Computed values

Q: What does PBE give for Rb3AuSe2 in Ibam?
A: The computed minimum direct energy gap is 1.61 eV.

Q: What does HSE06 give for CsVF3 in R-3m?
A: The computed minimum direct energy gap is 4.02 eV, the density ρ is 4.56 g/cm^3 and the decomposition energy (negative if stable) is -22 meV per atom.

Task: estimate the HSE06 result for cesium lead chloride in Imma.
Answer: computed minimum direct energy gap 3.00 eV

Task: estimate the HSE06 result for MgZrN2 in Fd-3m.
Answer: computed minimum direct energy gap 1.70 eV

Q: What does HSE06 give for K2TlSb in Fm-3m?
A: The computed minimum direct energy gap is 1.19 eV.

Task: estimate the HSE06 result for Pb2PtBr6 in P2_1/c.
Answer: computed minimum direct energy gap 2.57 eV

Task: estimate the HSE06 result for CsZn2(BO3)Cl2 in R32.
Answer: computed minimum direct energy gap 6.04 eV

Task: estimate the r²SCAN+U result for calcium hexafluoroplatinate in R-3.
Answer: computed minimum direct energy gap 3.25 eV

Q: What does HSE06 give for thorium selenite in C2/m?
A: The computed minimum direct energy gap is 6.15 eV.

Task: estimate the HSE06 result for Al2Si3O8(OH)2·H2O in P1.
Answer: computed minimum direct energy gap 7.24 eV

Task: estimate the HSE06 result for Sr5NbN5 in Pbcm.
Answer: computed minimum direct energy gap 1.52 eV, density ρ 4.66 g/cm^3 and decomposition energy (negative if stable) 104 meV per atom

Q: What does HSE06 give for LiBiAc2I6 in Cm?
A: The computed minimum direct energy gap is 1.12 eV.

Q: What does HSE06 give for LaPO4 in I41/amd?
A: The computed minimum direct energy gap is 7.29 eV.
Experiment gives LaPO4 (P21/c) a band gap of 8.7 eV.

Task: estimate the HSE06 result for Bi2SeS2 in Pnma.
Answer: computed minimum direct energy gap 1.63 eV

Task: estimate the HSE06 result for NaF in R3m.
Answer: computed minimum direct energy gap 8.19 eV, density ρ 2.77 g/cm^3 and decomposition energy (negative if stable) 49 meV per atom
Experiment gives NaF (Fm-3m) a band gap of 11.5 eV and a density of 2.805 g/cm³ (single crystal, 298 K).

Q: What does r²SCAN+D4 give for Si2N2H3Cl13 in P1?
A: The computed minimum direct energy gap is 2.82 eV.

Q: What does HSE06 give for BiIO4 in C2/m?
A: The computed minimum direct energy gap is 4.04 eV.

Q: What does HSE06 give for NaF2 in P-1?
A: The computed minimum direct energy gap is 4.36 eV.

Task: estimate the HSE06 result for LiHfIrSn in F-43m.
Answer: computed minimum direct energy gap 2.88 eV

Task: estimate the HSEsol result for SrMgZnN2 in P3m1.
Answer: computed minimum direct energy gap 2.22 eV, density ρ 5.07 g/cm^3 and decomposition energy (negative if stable) 1 meV per atom

Task: estimate the HSE06 result for Cs2LiPO4 in Cmc2_1.
Answer: computed minimum direct energy gap 6.29 eV

Task: estimate the r2SCAN result for cubic scandium oxide.
Answer: computed minimum direct energy gap 4.44 eV
In experiments on it, the band gap is 5.7 eV.

Task: estimate the HSE06 result for Na3SrTaO5 in P-1.
Answer: computed minimum direct energy gap 5.71 eV

Q: What does HSE06 give for LiBaLaWO6 in C2/c?
A: The computed minimum direct energy gap is 4.52 eV, the computed band-gap energy (incl. SOC) is 4.49 eV, the density ρ is 7.21 g/cm^3 and the decomposition energy (negative if stable) is 28 meV per atom.

Task: estimate the HSE06 result for HfTeSe in P3m1.
Answer: computed minimum direct energy gap 1.35 eV

Task: estimate the HSE06 result for Ag3NSeO3 in R3c.
Answer: computed minimum direct energy gap 2.02 eV

Task: estimate the HSEsol result for HfBr2Cl in Amm2.
Answer: computed minimum direct energy gap 1.06 eV

Q: What does HSE06 give for Cs2AgSb in Cmcm?
A: The computed minimum direct energy gap is 1.79 eV.

Task: estimate the HSE06 result for magnesium tetraboride in Pnma.
Answer: computed minimum direct energy gap 1.09 eV

Q: What does r²SCAN+U+rVV10 give for La2NiO4 in I4/mmm?
A: The computed minimum direct energy gap is 2.17 eV.

Q: What does HSE06 give for Li3Y2AsP2 in R-3m?
A: The computed minimum direct energy gap is 1.31 eV.

Q: What does r2SCAN give for Cs2NbVSe6 in Cm?
A: The computed minimum direct energy gap is 0.16 eV.